DFT results

When V_O near the a-HfO2/a-In3GaZn2O8 interface (a-In3GaZn2O8 side, 6.6 Å from interface 2, local coordination 1 Ga + 1 In + 1 Zn) is calculated with TASK (remark: one site in one model; the glass itself may hold the carrier; the defect moves or rebonds away from this site; a nearby site is lower; a lower state of another sort isn't counted; not converged with the cell's size; a lower structure may be missing; the same calculation in HSE06 missed its lab check), the thermodynamic charge-state transition energy (+2/0) measured from the valence band top of amorphous In3GaZn2O8 is 0.86 eV.
We ran HISS on an O vacancy with 2 N in place of 2 O beside it near the interface of amorphous Al2O3 on amorphous In3GaZn2O8 (0.4 Å into the amorphous In3GaZn2O8 from interface 1) (remark: one site in one model; the glass itself may hold the carrier; includes a wider rearrangement of the stack; an unsure charge correction; the same calculation in HSE06 missed its lab check) and found that its thermodynamic charge-state transition energy (+4/+1) measured from the valence band top of amorphous In3GaZn2O8 is 2.26 eV.